Calculated properties

PET-OMat-S (machine-learned potential) run on CCuPS (Pm) finished: atomic volume = 20 A^3/atom
HSE06 run on Au2PbGa2 (P63/mmc) (remark: without LO-TO splitting) finished: top zone-centre optical mode = 162 1/cm